Calculated properties

With DFT (r2SCAN), we obtain for a neutral Te-site vacancy in Pd₂NiTe₆ in P3̄1m (supercell of 27 atoms) a density of states within about 0.4 eV of the Fermi energy of 0.498 states/eV per atom.
Calculations on Ag2CuAl2 in R3m with hybrid DFT (HSE06) yield a density of states within about 0.4 eV of the Fermi energy of 0.251 states/eV per atom.
With hybrid DFT (HSE06), we obtain for a neutral H interstitial in TaCo6Al in P-6m2 (24-atom cell) a density of states within about 0.4 eV of the Fermi energy of 0.215 states/eV per atom, a spin polarization around the Fermi energy of 0.69 %, a total spin magnetic moment of the cell of 25.08 μ_B and a maximum local spin moment of 1.694 μ_B.
With SG4, we obtain for a neutral Pd vacancy in Mg2Zr3Pd3 in P63/mcm (32-atom cell) a density of states within about 0.4 eV of the Fermi energy of 0.847 states/eV per atom.
Calculations on Sn incorporated on the Mg sublattice in MgZrRuRh in P4mm (substituted fraction x = 1/8) with DFT (r2SCAN) yield a density of states within about 0.4 eV of the Fermi energy of 0.390 states/eV per atom.
With SCAN, we obtain for Ca₂Rh₄AlSi₃ in P4̄m2 a density of states within about 0.4 eV of the Fermi energy of 0.395 states/eV per atom.
With r2SCAN-L, we obtain for Se substituting for C in tetragonal YC2 in I4/mmm (1 in 16) a density of states within about 0.4 eV of the Fermi energy of 0.253 states/eV per atom.
With DFT (r2SCAN), we obtain for Ni₉Sn₂Sb in P4/mmm a density of states within about 0.4 eV of the Fermi energy of 0.600 states/eV per atom.
With hybrid DFT (HSE06), we obtain for a neutral C-site vacancy (site 2 of 6) in TiMoSiC₃ in P3m1 (supercell of 48 atoms) a density of states within about 0.4 eV of the Fermi energy of 0.126 states/eV per atom.
Calculations on Mg substituting for Sn (site 1 of 3) in Sn3Si11C2 in P3m1 (1 in 9) with DFT (r2SCAN) yield a density of states within about 0.4 eV of the Fermi energy of 0.094 states/eV per atom.
With DFT (PBEsol), we obtain for Pb incorporated on the Ge sublattice in SnCoGe in F4̄3m (substituted fraction x = 1/8) a density of states within about 0.4 eV of the Fermi energy of 0.600 states/eV per atom.
With optB88-vdW, we obtain for Sr incorporated on the Ti sublattice (6-fold site) in ε-TiO (substituted fraction x = 1/18) a density of states within about 0.4 eV of the Fermi energy of 0.212 states/eV per atom.
With rMS-RPBEl, we obtain for a neutral W vacancy (next to 3 C and 3 N) in TiWCN in P3 (36-atom cell) (remark: doubtful: the cells may differ in a second way, such as a distortion that only some of them made, so their differences needn't come from the stated change) a density of states within about 0.4 eV of the Fermi energy of 0.385 states/eV per atom.
Calculations on Co₃Ni₃In₂ in Amm2 with DFT (r2SCAN) yield a density of states within about 0.4 eV of the Fermi energy of 0.865 states/eV per atom, a spin polarization around the Fermi energy of -55.41 % and a maximum local spin moment of 1.892 μ_B.
Calculations on Al incorporated on the Co sublattice (next to 9 Co and 3 Pd) in CoPd in P6̄m2 (Al doping level: 6.25%) with DFT (PBEsol) yield a density of states within about 0.4 eV of the Fermi energy of 1.084 states/eV per atom, a spin polarization around the Fermi energy of -58.83 %, a total spin magnetic moment of the cell of 30.5 μ_B and a maximum local spin moment of 2.025 μ_B.
With WC, we obtain for Ni₃Cu₂Al in P3̄ a density of states within about 0.4 eV of the Fermi energy of 0.909 states/eV per atom.
Calculations on Pt incorporated on the Ni sublattice (13-fold site) in Ni₆Ge₂Si in P6̄2m (substituted fraction x = 1/18) with WC yield a density of states within about 0.4 eV of the Fermi energy of 0.360 states/eV per atom.
With MS-B86bl, we obtain for Rh incorporated on the Nb sublattice in 2H-NbS₂ in P6₃/mmc (substituted fraction x = 1/8) a density of states within about 0.4 eV of the Fermi energy of 0.419 states/eV per atom.
With r2SCAN+SOC, we obtain for a neutral Pt-site vacancy (site 2 of 3) in IrPt₃Ge₄ in Pm (supercell of 32 atoms) a density of states within about 0.4 eV of the Fermi energy of 0.269 states/eV per atom.
With v2-sregTM, we obtain for a neutral H interstitial in YSc₂S₃ in P3̄m1 (supercell of 24 atoms) a density of states within about 0.4 eV of the Fermi energy of 0.469 states/eV per atom.
Calculations on Ge incorporated on the Al sublattice in Nb₄AlC₂ in Cmcm (substituted fraction x = 1/4) with DFT (r2SCAN) yield a density of states within about 0.4 eV of the Fermi energy of 0.399 states/eV per atom.
With AM05+SOC, we obtain for Sr incorporated on the La sublattice in MgLaRhGe₂ in I4̄m2 (substituted fraction x = 1/5) a density of states within about 0.4 eV of the Fermi energy of 0.564 states/eV per atom.
With hybrid DFT (HSE06), we obtain for Cl incorporated on the O sublattice (next to 2 Ag) in Ba₂AgO₃ in Immm (substituted fraction x = 1/15) (remark: doubtful: the cells may differ in a second way, such as a distortion that only some of them made, so their differences needn't come from the stated change) a density of states within about 0.4 eV of the Fermi energy of 0.000 states/eV per atom.
With DFT (r2SCAN), we obtain for BaCoSi2 in Pmmn a density of states within about 0.4 eV of the Fermi energy of 0.503 states/eV per atom.
With hybrid DFT (HSE06), we obtain for Cd incorporated on the Mg sublattice in MgZr₂N₃ in Pnma (substituted fraction x = 1/8) a density of states within about 0.4 eV of the Fermi energy of 0.138 states/eV per atom.
Calculations on a neutral Rh-site vacancy (5-fold site) in SrRh₂Sn₂ in P4/nmm (supercell of 30 atoms) with r2SCAN+D3(BJ) yield a density of states within about 0.4 eV of the Fermi energy of 0.518 states/eV per atom.
With DFT (PBEsol), we obtain for a neutral Pt vacancy (next to 2 Ga, 8 Pt and 2 Y) in YPt6Ga in P4/mmm (32-atom cell) a density of states within about 0.4 eV of the Fermi energy of 0.568 states/eV per atom.
Calculations on La₂Pt₅Zn₅ in Pmmm with mTASK yield a density of states within about 0.4 eV of the Fermi energy of 0.382 states/eV per atom.
Calculations on a neutral Pd vacancy in Zr6PdIn in Pm-3 (32-atom cell) with DFT (r2SCAN) yield a density of states within about 0.4 eV of the Fermi energy of 1.034 states/eV per atom.
With hybrid DFT (HSE06), we obtain for VCo₂Si₃ in R3m a density of states within about 0.4 eV of the Fermi energy of 0.299 states/eV per atom.
Calculations on Au incorporated on the Rh sublattice in Nb₆MnRh in Pm3̄ (substituted fraction x = 1/4) with hybrid DFT (HSE06) yield a density of states within about 0.4 eV of the Fermi energy of 0.592 states/eV per atom.
With HSEsol, we obtain for Ba₃LiZn₂Cd₃Ga₆ in C2 a density of states within about 0.4 eV of the Fermi energy of 0.419 states/eV per atom.